First-principles data

1. gaseous Ge(CH2Ph)Cl3, name: (benzyl)trichlorogermane: G0W0@ωB97X-D3(BJ)//ωB97X-D3(BJ) binding energy of occupied level 1, counted from the highest, with levels of like energy grouped 9.1 eV, binding energy of occupied level 2, counted from the highest, with levels of like energy grouped 9.5 eV, binding energy of occupied level 3, counted from the highest, with levels of like energy grouped 11.6 eV, binding energy of occupied level 4, counted from the highest, with levels of like energy grouped 11.8 eV, binding energy of occupied level 5, counted from the highest, with levels of like energy grouped 12.4 eV, binding energy of occupied level 6, counted from the highest, with levels of like energy grouped 12.5 eV
2. gaseous PF2Cl, name: chlorodifluorophosphine: G0W0@ωB97X-D3(BJ)//ωB97X-D3(BJ) binding energy of occupied level 1, counted from the highest, with levels of like energy grouped 11.4 eV, binding energy of occupied level 2, counted from the highest, with levels of like energy grouped 12.9 eV, binding energy of occupied level 3, counted from the highest, with levels of like energy grouped 15.8 eV, binding energy of occupied level 4, counted from the highest, with levels of like energy grouped 16.1 eV, binding energy of occupied level 5, counted from the highest, with levels of like energy grouped 16.8 eV, binding energy of occupied level 6, counted from the highest, with levels of like energy grouped 18.1 eV
3. gaseous CoF2, name: cobalt difluoride: G0W0@ωB97X-D3(BJ)//ωB97X-D3(BJ) (remark: not checked against measurements) binding energy of occupied level 1, counted from the highest, with levels of like energy grouped 11.8 eV, binding energy of occupied level 2, counted from the highest, with levels of like energy grouped 13.0 eV, binding energy of occupied level 3, counted from the highest, with levels of like energy grouped 13.2 eV, binding energy of occupied level 4, counted from the highest, with levels of like energy grouped 14.2 eV, binding energy of occupied level 5, counted from the highest, with levels of like energy grouped 14.4 eV, binding energy of occupied level 6, counted from the highest, with levels of like energy grouped 14.7 eV
4. gaseous PCl2(NHMe), name: dichloro(methylamino)phosphine: G0W0@ωB97X-D3(BJ)//ωB97X-D3(BJ) binding energy of occupied level 1, counted from the highest, with levels of like energy grouped 10.0 eV, binding energy of occupied level 2, counted from the highest, with levels of like energy grouped 10.3 eV, binding energy of occupied level 3, counted from the highest, with levels of like energy grouped 11.3 eV, binding energy of occupied level 4, counted from the highest, with levels of like energy grouped 11.9 eV, binding energy of occupied level 5, counted from the highest, with levels of like energy grouped 12.2 eV, binding energy of occupied level 6, counted from the highest, with levels of like energy grouped 13.1 eV
5. gaseous BMe2(OMe), name: methoxydimethylborane: G0W0@ωB97X-D3(BJ)//ωB97X-D3(BJ) binding energy of occupied level 1, counted from the highest, with levels of like energy grouped 10.8 eV, binding energy of occupied level 2, counted from the highest, with levels of like energy grouped 11.5 eV, binding energy of occupied level 3, counted from the highest, with levels of like energy grouped 12.4 eV, binding energy of occupied level 4, counted from the highest, with levels of like energy grouped 13.2 eV, binding energy of occupied level 5, counted from the highest, with levels of like energy grouped 13.6 eV, binding energy of occupied level 6, counted from the highest, with levels of like energy grouped 13.8 eV
6. gaseous NbF5(NH3), name: amminepentafluoroniobium: G0W0@ωB97X-D3(BJ)//ωB97X-D3(BJ) (remark: not checked against measurements) binding energy of occupied level 1, counted from the highest, with levels of like energy grouped 13.6 eV, binding energy of occupied level 2, counted from the highest, with levels of like energy grouped 14.1 eV, binding energy of occupied level 3, counted from the highest, with levels of like energy grouped 14.7 eV, binding energy of occupied level 4, counted from the highest, with levels of like energy grouped 15.2 eV, binding energy of occupied level 5, counted from the highest, with levels of like energy grouped 15.5 eV, binding energy of occupied level 6, counted from the highest, with levels of like energy grouped 16.4 eV
7. gaseous AlI, name: aluminium monoiodide: G0W0@ωB97X-D3(BJ)//ωB97X-D3(BJ) binding energy of occupied level 1, counted from the highest, with levels of like energy grouped 8.8 eV
8. gaseous AlCl(NiPr2), name: chloro(diisopropylamido)aluminium: G0W0@ωB97X-D3(BJ)//ωB97X-D3(BJ) (remark: not checked against measurements) binding energy of occupied level 1, counted from the highest, with levels of like energy grouped 8.2 eV, binding energy of occupied level 2, counted from the highest, with levels of like energy grouped 8.6 eV, binding energy of occupied level 3, counted from the highest, with levels of like energy grouped 11.1 eV, binding energy of occupied level 4, counted from the highest, with levels of like energy grouped 11.7 eV, binding energy of occupied level 5, counted from the highest, with levels of like energy grouped 11.8 eV, binding energy of occupied level 6, counted from the highest, with levels of like energy grouped 12.1 eV